{"compound": "decomposition of chemisorbed or physisorbed SiF4 to surface-bound SiF3 and F on Co/Si-terminated CoSi(100)", "method": "RPBE//rev-vdW-DF2", "remark": "not checked against measurements", "reaction energy (each species adsorbed separately) [eV]": -0.45}
{"compound": "monoclinic HfO2", "system": "copper-for-hafnium substitution, charge -3", "method": "r²SCAN", "remark": "such values missed their lab check, which had only other elements; the frozen core may make Hf's shifts 10 to 20% too large", "initial-state Hf 4f binding-energy shift from the perfect crystal (one atom 3.0 Å from the defect's centre) [eV]": -0.73, "initial-state Hf 4f binding-energy shift from the perfect crystal (one atom 3.3 Å from the defect's centre) [eV]": -0.63, "initial-state Hf 4f binding-energy shift from the perfect crystal (one atom 3.4 Å from the defect's centre) [eV]": -0.90, "initial-state Hf 4f binding-energy shift from the perfect crystal (one atom 3.5 Å from the defect's centre, the 3rd highest in value of 3 sorts there) [eV]": -0.79, "initial-state Hf 4f binding-energy shift from the perfect crystal (one atom 3.5 Å from the defect's centre, the 2nd highest in value of 3 sorts there) [eV]": -0.64, "initial-state Hf 4f binding-energy shift from the perfect crystal (one atom 3.5 Å from the defect's centre, the highest in value of 3 sorts there) [eV]": -0.53}
{"compound": "M-phase (P21/c) ZrO2 (110) film with 8 layers of metal ions and vacuum on both sides", "system": "in-plane lattice relaxed, with areas as cut, bare", "method": "one-shot HSE06 on r2SCAN+rVV10 orbitals and geometries", "remark": "not checked against measurements", "surface energy (mean of both faces) [J/m2]": 1.33, "energy relative to the bulk monoclinic (P21/c) phase [meV per cation]": 400.9}
{"compound": "reaction Mo(CO)6* + O* → Mo(CO)5* + CO2* on the Mo(110) surface", "method": "rev-vdW-DF2", "remark": "a lower path, on which other bonds change too, may exist", "Mo-C distance in the transition state (breaking bond) [Å]": 3.30, "C-O distance in the transition state (forming bond) [Å]": 1.74, "magnitude of the transition state's imaginary frequency (rigid slab) [cm-1]": 382, "net Bader charge on the adsorbate in the transition state [e]": -3.27, "zero-point correction to the forward barrier [eV]": 0.00}
{"compound": "single Pt_Si defect 1.9 Å beneath the Si-terminated NbSi2(10-12) surface", "method": "RPBE on rescaled rev-vdW-DF2 geometries", "remark": "the same calculation in rev-vdW-DF2 missed its lab check on pure metals", "substitution energy (Pt taken from solid Pt, Si returned to solid Si) [eV]": 0.66, "segregation energy (from the like site 4.1 Å deep, negative if this site is favored) [eV]": -0.40}
{"compound": "AlN(10-10), with one NH2 on each top Al and one H on each top N, after adsorbing 1.1 HCl per nm²", "system": "0.93 nm² cell", "method": "r2SCAN+rVV10", "mean Bader charge before the modification (surface N bonded to 1 H of the added atoms) [e]": -1.55, "mean Bader charge after the modification (surface N bonded to 1 H of the added atoms) [e]": -1.39}
{"compound": "C", "space_group": "Fd-3m", "system": "interstitial C, charge +1, spin 1/2, about D2 symmetry, nucleus: C with 4 C at 1.52 to 1.54 Å, 4.64 Å from the atom with the most spin, mean of 4 alike", "method": "r2SCAN on HSE06 geometries", "net spin on the atom (in its Voronoi cell) [electrons]": 0.004}
{"compound": "near-interfacial V_O defect containing 2 added H atoms, a-HfO2 on a-In3GaZn2O8", "system": "0.1 Å into the amorphous HfO2 from interface 1", "method": "r²SCAN", "remark": "one site in one model; a lower structure may be missing; the passivant doesn't stay bonded at the defect; a nearby site is lower; a lower state of another sort isn't counted; not checked against measurements", "binding energy (positive if bound) relative to 2 free H atoms (Fermi level at the VBM of amorphous In3GaZn2O8) [eV]": 7.72, "binding energy (positive if bound) relative to 2 free H atoms (Fermi level at mid-gap of amorphous In3GaZn2O8) [eV]": 6.54, "binding energy (positive if bound) relative to 2 free H atoms (Fermi level at the CBM of amorphous In3GaZn2O8) [eV]": 5.36}